Simulation summary

Q: What does MACE-MPA-0 (machine-learned potential) give for Mg$_3$Pt$_2$In$_2$ [R$\bar{3}$m] (in the Mg$_3$Ni$_2$In$_2$ lattice)?
A: The C$_{44}$ is 22.23 GPa, the Poisson's ratio (Hill) is 0.385, the longitudinal sound velocity v$_l$ (polycrystalline) is 3.966 km/s, the isotropic aggregate V$_S$ is 1.715 km/s and the θ$_D$ from elastic constants is 219.7 K.

Task: estimate the rVV10 result for C$_8$H$_6$N$_2$O$_2$Te$_4$ [P$\bar{1}$] (biaxial ε$_∥$ = -1.5%, (010) plane).
Answer: V/N 14 Å³ per atom